According to r2SCAN, intermetallic Ti2TaMo6(100) surface (space group No. 12) (7.7 Å thick film) has an electronic DOS in a window of about ±0.2 eV centered on the Fermi energy of 1.036 states/eV per atom.
According to r2SCAN+rVV10, intermetallic YNi2Zn(001) surface (space group No. 51) (19.6 Å thick film) has an electronic DOS in a window of about ±0.2 eV centered on the Fermi energy of 0.639 states/eV per atom.
According to PBEsol, intermetallic Ca3Mg4Sc(110) surface (space group No. 123) (5.3 Å thick film) (remark: doubtful) has an electronic DOS in a window of about ±0.2 eV centered on the Fermi energy of 1.079 states/eV per atom.
According to r2SCAN, the (100) surface of Ba2Mg6In (space group C2/m) (15.9 Å film) (remark: doubtful) has an electronic DOS in a window of about ±0.2 eV centered on the Fermi energy of 0.557 states/eV per atom.
According to r2SCAN, a (100) film of CuNiO2 (about 7 Å thick (on the ordered crystal's own axes), with Na for the outermost Cu) has an electronic DOS in a window of about ±0.2 eV centered on the Fermi energy of 0.462 states/eV per atom, a spin polarization near the Fermi level of -55.26 % and a largest local magnetic moment (spin contribution) of 0.950 Bohr magnetons.
At the r2SCAN level, a (100) slab of NpPd2Si2 (neptunium palladium silicide) (space group No. 139) (6.0 Å thick film) (remark: not the ground state) shows an electronic DOS in a window of about ±0.2 eV centered on the Fermi energy of 0.614 states/eV per atom, a spin polarization near the Fermi level of 9.60 % and a largest local magnetic moment (spin contribution) of 4.086 Bohr magnetons.
At the BLYP level, intermetallic MgAu2AgAl2(10-10) surface (space group No. 164) (7.8 Å thick film) shows an electronic DOS in a window of about ±0.2 eV centered on the Fermi energy of 0.250 states/eV per atom.
At the LDA level, intermetallic Ti4IrCu (space group No. 123) shows an electronic DOS in a window of about ±0.2 eV centered on the Fermi energy of 0.555 states/eV per atom.